Calculated properties

transition-state theory on r2SCAN+rVV10 gives one H2O molecule in non-crystalline GeSe (bottleneck of one cell, d(center–nearest atom) = 1.66 Å in the unperturbed host, guest–host d_min = 2.19 Å for H···Se) (remark: not checked against measurements; a learned potential made the glass; a lower path may be missing; uncertain by an order of magnitude or more; a real film may be far more permeable) a log10 of that cell's dilute-gas permeability in mol/(m s Pa) at 200 °C of -24.4 and a log10 of that cell's dilute-gas permeability in mol/(m s Pa) at 400 °C of -21.6.